| formula | symmetry | case | method | scalar surface stress ½ Tr f (positive if tensile) [N/m] |
|---|---|---|---|---|
| Ti5C4N | R-3m | (10-110) slab, Ti5C4N termination above Ti5C4N | r2SCAN | 3.6 |